HSE06 gives InCdAsS (R3m) a computed VBM–CBM gap of 0.9 eV. PBEsol predicts that LaZnAl (P4/nmm) has a formation enthalpy of -0.4 eV atom⁻¹. PET-OMat-S (machine-learned potential) gives Zn₂SeS (Cm) a volume of 22 Å3/atom. HSE12 predicts that InSb3N2As2 (P3m1) (remark: doubtful: it relaxed to a cell whose proportions differ from the given one's by over 8%) has a computed VBM–CBM gap of 0.7 eV. WC gives PbAl₂Fe₃ (P3̄m1) a net spin moment of 0.2 μB per atom. HSE06 gives GaK₄Br₅ (I4) a computed VBM–CBM gap of 4.3 eV. PBEsol gives MoNb₄ (I4/m) (+1% equibiaxial strain in (001), other strain components zero) a D(E) averaged from about 0.2 eV below to about 0.2 eV above EF of 1.133 states/eV per atom, an E_strain of 4.412 meV/atom and an avg. in-plane stress (+ = tension) of 4.087 GPa. PBEsol gives BiZrHf (I4/mmm) a formation enthalpy of -0.2 eV atom⁻¹. HSE06 predicts that In₅Al₃Pd₄ (P4̄3m) (remark: doubtful: it includes the strain energy of another functional's geometry) has an energy of mixing ΔE_mix (reference states: PdAl₂ and PdIn₂, both in space group Fm3̄m) of 57.54 meV/atom. optPBE-vdW predicts that AuSeCl (P1̄) has a bulk modulus B0 of 18 GPa. PBEsol gives Zr6Ge2Al (P-62m) an elastic constant C44 of 68.54 GPa, a Voigt-Reuss-Hill Poisson ratio ν_VRH of 0.301, a longitudinal sound velocity vl (polycrystalline) of 5.386 km/s, an isotropic aggregate VS of 2.873 km/s and a ΘD (elastic) of 351.8 K. r2SCAN predicts that PbSr₃Se₄ (P4/mmm) ((001)-plane biaxial strain: -1%) has a lowest zone-center optical phonon frequency (negative if imaginary) of 32.81 cm⁻¹, an ε∞ (isotropic average) of 6.923 and a polarization-averaged long-wavelength refractive index of 2.631. SevenNet-l3i5 (machine-learned potential) predicts that Ni₂LaBaP₂ (P3̄m1) has a shear modulus (VRH average) of 35.23 GPa, a Young's modulus E in the Hill approximation of 94.11 GPa, an elastic constant C11 of 155.3 GPa, an elastic constant C12 of 85.58 GPa, an elastic constant C13 of 66.67 GPa and an elastic constant C33 of 122.5 GPa. PBEsol gives GaCuNiLa (R3m) a volume of 18 Å3/atom. MACE-MPA-0 (machine-learned potential) predicts that 2H-AlAuO₂ (P6₃/mmc) has a volume of 12 Å3/atom. evGW0@r²SCAN predicts that SrK2O2 (C2/m) has a computed VBM–CBM gap of 1.2 eV. LDA predicts that GaIn₅AsPSb₄ (Cm) (uniaxial strain ∥ [100]: +0.5%) has an E_strain of 0.120 meV/atom and a uniaxial stress σ (positive in tension) of 0.257 GPa. vdW-DF-cx gives WMoGeSi3 (P4/mmm) a formation enthalpy of -0.4 eV atom⁻¹. r2SCAN predicts that CuIrLa (P6̄m2) has a phonon-induced electrical resistivity parallel to the basal plane at 300 K of 30.82 μΩ-cm, a phonon-limited resistivity along the c axis at 300 K of 53.77 μΩ-cm, an electron-phonon coupling parameter of 0.378 and a 300 K electron mean free path of 5.385 nm. MS-PBEl predicts that AuZr₂ (C2/m) has a D(E) averaged from about 0.4 eV below to about 0.4 eV above EF of 0.645 states/eV per atom. rVV10 gives Ti₃Zr₃Te₄ (Amm2) a formation enthalpy of -0.5 eV atom⁻¹. HSE03 predicts that In₅N₂PSbAs (Cm) has a volume of 23 Å3/atom. N12 gives GaInSSe₂ (Cc) an ε∞ (isotropic average) of 5.271 and a polarization-averaged long-wavelength refractive index of 2.296. PBEsol gives RhV (P2/m) (+2% equibiaxial strain in (001), other strain components zero) (remark: without LO-TO splitting) a highest optical phonon frequency at Γ of 280 cm⁻¹.